[HISS] Mo4 Pt1 Ta5 (101) (space group P4/mmm, No. 123), 12.6 Å film (remark: doubtful: the cells may differ in a second way, such as a distortion that only some of them made, so their differences needn't come from the stated change): density of states within about 0.2 eV of the Fermi energy = 0.487 states/eV per atom
[GGA-PBEsol] Ti2NiAs (space group P21/m), (001) surface, 13.1 Å film: density of states within about 0.2 eV of the Fermi energy = 1.073 states/eV per atom
[r2SCAN+rVV10] Co3 Ni2 O8 (100) (space group C2/m, No. 12), 13.3 Å film: density of states within about 0.2 eV of the Fermi energy = 0.329 states/eV per atom, spin polarization near E_F = 51.84 %, largest atomic spin magnetic moment = 1.449 Bohr magnetons
[r2SCAN+SOC] In1 Pt2 Pu2 (space group P4/mbm, No. 127) (remark: not the ground state): density of states within about 0.2 eV of the Fermi energy = 1.184 states/eV per atom, largest atomic spin magnetic moment = 4.819 Bohr magnetons, largest magnitude of the atomic orbital moment μ_L = 1.603 Bohr magnetons
[GGA-PBEsol] YScPd2 (space group P4/mmm), (110) surface, 4.7 Å film (remark: doubtful): density of states within about 0.2 eV of the Fermi energy = 0.826 states/eV per atom
[rev-vdW-DF2] Mo2 V1 (space group I4/mmm, No. 139): density of states within about 0.2 eV of the Fermi energy = 0.540 states/eV per atom, mean carrier speed at the Fermi energy = 6.790 10⁵ m/s
[r2SCAN meta-GGA] Au3Zn (space group P-6m2): density of states within about 0.2 eV of the Fermi energy = 0.295 states/eV per atom, mean carrier speed at the Fermi energy = 10.04 10⁵ m/s
[vdW-DF-cx] Ga1 Ni1 Sc2, film, in (110) orientation,, about 9 Å thick (on the ordered crystal's own axes): density of states within about 0.2 eV of the Fermi energy = 0.821 states/eV per atom
[HSE06 hybrid DFT] Fe1 Sn1, film, in (101̄1) orientation,, about 8 Å thick: density of states within about 0.2 eV of the Fermi energy = 0.284 states/eV per atom, spin polarization near E_F = 15.70 %, largest atomic spin magnetic moment = 2.981 Bohr magnetons
[MS0] Ca1 Cu2 Si1 (space group R3̄m, No. 166): density of states within about 0.2 eV of the Fermi energy = 0.328 states/eV per atom, mean carrier speed at the Fermi energy = 7.137 10⁵ m/s
[HISS+SOC] Pt1 Si2 Zr2 (space group P4/mbm, No. 127): density of states within about 0.2 eV of the Fermi energy = 0.345 states/eV per atom
[GGA-PBEsol] Pd8 Pt1 Zn2 (100) (space group C2/m, No. 12), 20.1 Å film: density of states within about 0.2 eV of the Fermi energy = 1.163 states/eV per atom
[SG4] Ca1 Ni1 Si2, film, in (112̄0) orientation,, about 8 Å thick (on the ordered crystal's own axes), with La for the outermost Ca: density of states within about 0.2 eV of the Fermi energy = 0.433 states/eV per atom
[GGA-PBEsol] Ga2 In3 Se2 Te3 (100) (space group I4/mmm, No. 139), 4.2 Å film (remark: doubtful): density of states within about 0.2 eV of the Fermi energy = 0.275 states/eV per atom
[GGA-PBEsol] Cr2 V1 W1 (space group Fm3̄m, No. 225): density of states within about 0.2 eV of the Fermi energy = 0.557 states/eV per atom, mean carrier speed at the Fermi energy = 5.186 10⁵ m/s, G_H = 115.2 GPa, Hill-averaged Young's modulus = 302.9 GPa, elastic stiffness constant C11 = 495.7 GPa, elastic stiffness constant C12 = 161.7 GPa
[HSE12s] BaLa3, (11-20) film, about 11 Å thick, with Sr for the outermost Ba: density of states within about 0.2 eV of the Fermi energy = 1.369 states/eV per atom
[BEEF-vdW] Ga2 Mg1 Pt2 Zn2 (112̄0) (space group R3̄m, No. 166), 8.6 Å film: density of states within about 0.2 eV of the Fermi energy = 0.368 states/eV per atom
[HSE06 hybrid DFT] Co2PtNiCu4 (space group P3m1): density of states within about 0.2 eV of the Fermi energy = 0.266 states/eV per atom, spin polarization near E_F = -9.62 %, largest atomic spin magnetic moment = 2.132 Bohr magnetons
[HSE06 hybrid DFT] ordered Ba₀.₈Sr₀.₂Zn (101) (space group P4/mmm, No. 123), 11.6 Å film (remark: doubtful): density of states within about 0.2 eV of the Fermi energy = 0.709 states/eV per atom
[TM] Cu2 Mg1 Sr1 Zn2 (112̄0) (space group P3̄m1, No. 164), 8.6 Å film (remark: doubtful): density of states within about 0.2 eV of the Fermi energy = 0.625 states/eV per atom
[GGA-PBEsol] MnFe3Ni (space group I4mm), (110) surface, 5.9 Å film (remark: doubtful): density of states within about 0.2 eV of the Fermi energy = 1.268 states/eV per atom, spin polarization near E_F = -44.69 %, largest atomic spin magnetic moment = 2.772 Bohr magnetons
[GGA-PBEsol] Ca2Zn3Ge (space group Pmc21), (110) surface, 7.6 Å film: density of states within about 0.2 eV of the Fermi energy = 0.613 states/eV per atom
[GGA-PBEsol] Mo1 Ni8 (space group I4/mmm, No. 139): density of states within about 0.2 eV of the Fermi energy = 1.260 states/eV per atom, G_H = 101.5 GPa, Hill-averaged Young's modulus = 267.2 GPa, elastic stiffness constant C11 = 410.6 GPa, elastic stiffness constant C12 = 114.4 GPa, elastic stiffness constant C13 = 203.6 GPa
[HSE06 hybrid DFT] CrGe, (10-10) film, about 12 Å thick: density of states within about 0.2 eV of the Fermi energy = 0.402 states/eV per atom